First-principles data

r²SCAN+rVV10 gives the reaction Ge2H6(g) + H* → GeH3* + GeH4(g) (exchange with a surface group; the molecule's Ge atom gives one of its own H atoms to the leaving group, and takes the surface's) at a surface Si atom that is rebonded to a step on H-terminated Si(001)-(2×1) with rebonded SB steps (4.73 nm² surface cell) a length of the new Ge-Si bond in the product of 2.37 Å and a length of the new Ge-H bond in the product of 1.53 Å.